Calculated properties

* HfAg₃(100) slab (#129), 6.4 Å thick: PBEsol density of states within about 0.2 eV of the Fermi level 0.623 states/eV per atom